DFT results

Within MACE-MPA-0 (machine-learned potential), the Mn-Fe-Ni compound MnFe4Ni5 [P4/m] is found to have a volume of 11.5 Å³ per atom.

La3Y5Ge3Se5 [Cm] was studied in PET-OMat-S (machine-learned potential), where its volume equals 26.7 Å³ per atom.

the Ti-Ta-Al compound Ti2TaAl9 [C2/m] was studied in DFT-r2SCAN, where its volume equals 15.6 Å³ per atom.

Within r2SCAN+SOC, lanthanum tin antimonide (La3SnSb2) [Immm] is found to have a volume of 35.4 Å³ per atom.